Simulation summary

F_i in a melt-quenched a-InGaZnO4 model, dT/dt = -270 K/ps during the quench, fluoride site at q = -1, bond lengths F–Zn 2.09 Å, F–In 2.17 and 2.23 Å, Fermi level at the CBM, relative to ½F2; DFT-HSE06 (remark: a learned potential made the glass; not checked against measurements; one site in one model; includes a lasting rearrangement of the glass); ΔEf (charge -1) -3.62 eV
SiCl3 adsorbed on Ni/Si-terminated NiSi(111); RPBE//rev-vdW-DF2 (remark: the same calculation in rev-vdW-DF2 missed its lab check); formation energy w.r.t. HCl(g) + SiH4(g) + H2(g) -2.54 eV
SiCl3 on the mixed cobalt/silicon-terminated CoSi (100) surface; r2SCAN+rVV10//rev-vdW-DF2 (remark: the same calculation in rev-vdW-DF2 missed its lab check; the slab's lower magnetic state isn't used); formation energy w.r.t. HCl(g) + SiH4(g) + H2(g) -4.00 eV
Ti(CH3NCH2) on Si-terminated TiSi(210) (b < c < a setting); optB88-vdW//rev-vdW-DF2 (remark: the same calculation in rev-vdW-DF2 missed its lab check); formation energy relative to Ti(s), CH4(g), NH3(g) and H2(g) 1.69 eV
an interstitial H2 molecule in amorphous In-Ga-Zn oxide (In:Ga:Zn = 3:1:1), mean over sites beside voids, Fermi level at the conduction band minimum, against H2 gas; DFT-HSE06 (remark: a learned potential made the glass; not checked against measurements); defect formation energy for undissociated H2 at charge 0 0.21 eV
CH3CC adsorbed on CN-precovered Ru(0001) with 2.0 CN per nm², in-plane cell area 1.02 nm²; optB88-vdW//rev-vdW-DF2 (remark: the same calculation in rev-vdW-DF2 missed its lab check on clean surfaces); formation energy relative to CH4(g) and H2(g) 2.37 eV; change in adsorption energy relative to the clean surface (positive = weaker binding) 0.03 eV
Zn(acac) adsorbed on Ir(111), acac: acetylacetonate; r2SCAN+rVV10//rev-vdW-DF2 (remark: the same calculation in rev-vdW-DF2 missed its lab check); formation energy relative to Zn(s), CH4(g), H2O(g) and H2(g) 3.62 eV
RhF adsorbed on Rh(111) precovered with 15.9 Si per nm², 1.01 nm² cell; optB88-vdW//rev-vdW-DF2 (remark: the same calculation in rev-vdW-DF2 missed its lab check on clean surfaces); formation energy E_f with respect to solid rhodium and gaseous HF and H2 -0.60 eV; change in adsorption energy relative to the clean surface (positive = weaker binding) -1.53 eV
Si(CH3)(OH) adsorbed on W(110); optB88-vdW//rev-vdW-DF2 (remark: the same calculation in rev-vdW-DF2 missed its lab check); ΔE_form (ref. CH4(g), SiH4(g), H2O(g), H2(g)) -2.08 eV
F_O defect in a-In-Ga-Zn-O with a cation ratio of In:Ga:Zn = 3:2:1, O site, original bond lengths 1.97 Å (Ga) and 2.12, 2.19, 2.22 Å (In), Fermi energy at the CBM, relative to ½F2 and ½O2; HSE06 (relaxed in HSE06) (remark: a learned potential made the glass; not checked against measurements; one site in one model); ΔEf (charge +1) -1.03 eV
CH3CH(CH3)O/C49-TiSi2(021) (Si-terminated, a < c < b); rev-vdW-DF2 (remark: this method missed its lab check); formation energy w.r.t. CH4(g) + H2O(g) + H2(g) 0.44 eV
atomic C on Mo(110); rev-vdW-DF2 (remark: this method missed its lab check); formation energy relative to CH4(g) and H2(g) 0.87 eV
oxygen vacancy near the a-SiO2/a-InGaZnO4 interface (model 2), at a depth of 6.6 Å in amorphous InGaZnO4 from interface 1, with 3 Ga and 1 In nearest neighbors, EF = E_VBM of a-InGaZnO4, relative to molecular O2; HISS (remark: one site in one model; not checked against measurements); ΔEf, charge state +1 2.68 eV; ΔEf, charge state 0 5.15 eV
atomic H adsorbed on Al/Rh-terminated RhAl(110); rev-vdW-DF2 (remark: this method missed its lab check); E_f [reference species: H2(g)] -0.49 eV
F_O defect in a-In-Ga-Zn-O with a cation ratio of In:Ga:Zn = 1:4:1, original site bonds O–Ga 1.91 Å, O–Zn 1.92 Å, O–In 2.44 Å, EF = E_CBM, chemical potentials from ½F2 and ½O2; DFT-r2SCAN (remark: a learned potential made the glass; not checked against measurements; one site in one model); ΔEf (charge +1) -1.12 eV; ΔEf (charge -1) 0.19 eV
Al(C2H5)2Cp adsorbed on Al-terminated γ-TiAl(110); rev-vdW-DF2 (remark: this method missed its lab check; some starts fell apart, so it may be short-lived); formation energy (against Al(C2H5)2Cp(g)) -1.20 eV; formation energy E_f with respect to solid aluminum and gaseous CH4 and H2 7.43 eV
Mo(NH3)Cl5 on β-Mo2N(001) with both Mo and N atoms in the terminating layer; rev-vdW-DF2 (remark: this method missed its lab check; some starts fell apart, so it may be short-lived); formation energy relative to Mo(s), HCl(g), NH3(g) and H2(g) -6.69 eV
Al(CH3)3Cl/Co(0001) adsorption system; rev-vdW-DF2 (remark: this method missed its lab check; a bond is so stretched that an adsorbate may be little more than its pieces; some starts fell apart, so it may be short-lived); formation energy relative to Al(s), CH4(g), HCl(g) and H2(g) -0.82 eV
COH on the mixed aluminum/scandium-terminated Al3Sc (111) surface; rev-vdW-DF2 (remark: this method missed its lab check); formation energy w.r.t. CH4(g) + H2O(g) + H2(g) 2.15 eV
fluorine incorporated in place of oxygen in the amorphous Ga2O3 network, O site, d(Ga–O) = 1.83, 1.91, 1.92 Å in the defect-free cell, EF = E_CBM, chemical potentials from ½F2 and ½O2; HSE06 (relaxed in HSE06) (remark: a learned potential made the glass; not checked against measurements; one site in one model; the ion has left its site, so it's more like an interstitial near a neutral vacancy); ΔEf (charge -1) 0.55 eV
OSiO adsorbed on Si-terminated MnP-type RhSi(011) (axes b < a < c); rev-vdW-DF2 (remark: this method missed its lab check); formation energy w.r.t. H2O(g) + SiH4(g) + H2(g) -2.74 eV
interstitial N2 in amorphous InGaZnO_x (In:Ga:Zn = 1:1:4), at a void-edge site hosting molecular N2 at q = 0, one N coordinated to Zn at 2.44 Å, the other not metal-coordinated, EF = EC, N2 gas reference; DD-PBE0 (remark: a learned potential made the glass; not checked against measurements; without dispersion; one site in one model); ΔEf (charge 0) 1.17 eV
atomic P adsorbate on the CoSi2(111) surface with Si termination; r2SCAN+rVV10//rev-vdW-DF2 (remark: the same calculation in rev-vdW-DF2 missed its lab check); formation energy relative to PH3(g) and H2(g) -0.60 eV
one added water molecule (whole or as two hydroxyls) in amorphous In-Ga oxide (In:Ga = 1:1), at a site beside a void where it rests at charge 0 as two hydroxyls, with O bonded to In at 2.16 Å, In at 2.31 Å, In at 2.50 Å, and O bonded to Ga at 1.95 Å, In at 2.35 Å, In at 2.38 Å, Fermi level at the conduction band minimum, against water vapour; DD-PBE0 (remark: a learned potential made the glass; not checked against measurements, and a related check on crystals missed; without dispersion; one site in one model); ΔEf (charge 0) -0.73 eV